HSE06 run on VMoF6 (R-3, No. 148) finished: computed electronic band gap = 2.50 eV
MN15-L run on FeIrNi (I4mm, No. 107) finished: computed electronic band gap = 0.00 eV
r2SCAN run on Ca2Rh3Pt2B4 (Fmmm), on the lattice of Ca2Rh3Co2B4 finished: computed electronic band gap = 0.00 eV
rSCAN run on MgTi2C (R3m, No. 160) finished: computed electronic band gap = 0.00 eV